Calculated properties

Within DFT (PBEsol), O5 Ti1 W1 (I4mm) (remark: doubtful) is found to have a reciprocal of the direction-averaged inverse hole effective mass of 1.440 mₑ. Within DFT-LDA, ordered Mg₀.₅Zn₀.₅O (R3m) (+2.4% biaxial strain in the (0001) plane, other dimensions held) (remark: doubtful) is found to have a reciprocal of the direction-averaged inverse hole effective mass of 0.709 mₑ.